| formula | symmetry | system | theory | remark | result |
|---|---|---|---|---|---|
| organosilicate glass (SiCOH) with two methyl groups to three Si (modelled as Si27C18O45H54) | - | one triplet O2 molecule, at one cell's lowest site, centred 2.82 Å from the nearest atom of the undisturbed glass, closest contact O to H 2.61 Å | PBE0-D3(BJ) on r2SCAN+rVV10 geometries | not checked against measurements; the glass is a bond-switching model; the search can miss sites where the gas takes an electron or reacts | E_sol (vs. free gas, < 0 if bound) -0.20 eV |
| MoSi2 | I4/mmm | Ni on Si's site, rich limits set by the pure elements or spontaneous vacancies, ignoring other compounds | r2SCAN meta-GGA | not checked against measurements; may not be converged with the cell's size | solution energy of Ni under Mo-rich conditions, relative to bulk Ni 0.92 eV; solution energy of Ni under Si-rich conditions, relative to bulk Ni 1.62 eV |